* ReNd3O7(1 0 1) slab (space group Cmcm), outermost layer half a layer of O, subsurface O and O, from the bulk band edges: DFT-r2SCAN (remark: 4f levels left out) electron affinity χ 3.44 eV
* TiGeTe6(2 0 -1) slab (space group C2/m), outermost layer Te, subsurface Te and Te, from the bulk band edges: DFT-HSE06 electron affinity χ 4.36 eV
* GaNa3B4O9(0 0 1) slab (space group P2_1/m), outermost layer GaO, subsurface 2 O, from the bulk band edges: DFT-HSE06 electron affinity χ 1.30 eV
* usovite (Al2MgCaBa2F14), (1 0 0) surface, outermost layer F, subsurface Ba, from the bulk band edges: DFT-r2SCAN electron affinity χ -0.53 eV
* CdCu2SiTe2S2(1 1 0) slab (space group C2), outermost layer half a layer of Te, subsurface Cu, from the bulk band edges: DFT-HSE06 electron affinity χ 4.16 eV
* Ni3Mo2O8(SeO3) (space group P-1), (001) surface, ending in O over 2 O, from the bulk band edges: DFT-HSE06 electron affinity χ 4.38 eV
* cubic lead magnesium tungstate(1 1 0) slab, outermost layer 2 O, subsurface Pb2MgWO2, from the bulk band edges: DFT-HSE06 electron affinity χ 3.54 eV
* K3BS3 (space group P21/c), (001) surface, ending in K over KS, from the bulk band edges: DFT-HSE06 electron affinity χ 0.75 eV
* CaIn2As2 (space group R-3m), (0001) surface, ending in In over As, from the bulk band edges: r2SCAN+rVV10 electron affinity χ 3.87 eV
* Mg2CaAs2(0001) slab (space group P-3m1), outermost layer Mg, subsurface As, from the bulk band edges: DFT-r2SCAN electron affinity χ 2.10 eV
* Cu2InGaO4 (space group P-3m1), (10-11) surface, ending in half a plane of In over O, from the bulk band edges: DFT-HSE06 electron affinity χ 3.17 eV
* orthorhombic ruthenium ditelluride(1 1 0) slab, outermost layer Te, subsurface Te and 2 Ru, from the bulk band edges: DFT-HSE06 electron affinity χ 3.98 eV
* rhombohedral lanthanum aluminate(10-14) slab (space group R-3c), outermost layer O, subsurface LaAlO, from the bulk band edges: DFT-r2SCAN electron affinity χ 2.39 eV
* wurtzite BeO (space group P63mc), (11-20) surface, ending in BeO over BeO, from the bulk band edges: DFT-r2SCAN electron affinity χ -0.89 eV; vs lab value: BeO (P63mc): electron affinity 1.5 eV
* MgMnSe2 (space group P-4m2), (100) surface, ending in MgSe over MnSe, from the bulk band edges: DFT-HSE06 electron affinity χ 3.14 eV
* Er2SrS4(0 0 1) slab (space group Pnma), outermost layer S, subsurface S and Sr, from the bulk band edges: DFT-r2SCAN (remark: 4f levels left out) electron affinity χ 3.81 eV